Calculated properties

We ran HSE06 ΔSCF on r2SCAN+rVV10 geometries on a surface O atom (bonded to Si, and to Hf of the adsorbate; 0.9 Å below the adsorbate-free surface's top heavy atom; one of 3 alike) beside reacted Hf(NEtMe)4 (split into C6H16HfN2 (on O and Si) and 2 × C3H8N (on Si)) on dehydrated amorphous SiO2 with strained, exposed Si sites and 1.4 free OH/nm² (at a coverage of 0.69/nm²) (remark: its lab check passed, but had no case like this; one small patch, and a learned potential made the glass; the surface is metastable, as it has a lower form; other products may be lower) and found that its binding energy Eb of the oxygen 1s level with respect to the vacuum level of the surface without adsorbates (calibrated to one measured line) is 536.29 eV and its O 1s CLS relative to the substrate component is -1.87 eV.
We ran HSE06 ΔSCF on r2SCAN+rVV10 geometries on a surface O atom (bonded to 3 Al, and to Ti of the adsorbate; level with the adsorbate-free surface's top heavy atom; one of 3 alike) beside reacted TiI4 (split into I3Ti (on Al and O) and I (on Al)) on clean α-Al2O3(0001) surface (at a coverage of 0.73/nm²) (remark: its lab check passed, but had no case like this; other products may be lower; less sure, as electrons probably drifted into a level that the hole pulls down) and found that its binding energy Eb of the oxygen 1s level with respect to the vacuum level of the surface without adsorbates (calibrated to one measured line) is 536.66 eV and its O 1s CLS relative to the substrate component is 1.42 eV.
We ran r2SCAN ΔSCF on r2SCAN+rVV10 geometries on a surface O atom (bonded to 2 Hf, and to Hf of the adsorbate; 0.1 Å below the adsorbate-free surface's top heavy atom; O-Hf 2.05 to 2.15 Å, O-adsorbate Hf 2.03 Å; one of 2 alike) beside the adsorbed product of the step O-H* + O-Hf(NEtMe)3* → (O)2Hf(NEtMe)2* + HNEtMe (earlier: Hf(NEtMe)4 binds at O-H and loses NEtMe as HNEtMe) on hydroxylated monoclinic HfO2(001), with 7.6 bridging OH per nm² (coverage 0.95 per nm²) (remark: its lab check passed, but had no case like this; the product may have lower forms) and found that its binding energy Eb of the oxygen 1s level with respect to the vacuum level of the surface without adsorbates (calibrated to one measured line) is 535.03 eV, its O 1s CLS relative to the substrate component is -0.27 eV, its initial-state contribution to the O 1s core-level shift relative to the substrate peak is -0.33 eV and its ΔBE_final(O 1s) vs. substrate peak is 0.06 eV.